DFT results

compound & symmetry & method & calculated density [g/cm3] & cohesive energy of the solid [eV/atom] & DOS(E$_F$) [per eV per atom] \\
\hline
ZrNi$_8$BeSi$_4$ & I4/mcm & r²SCAN & 7.07 & 5.23 & 0.666 \\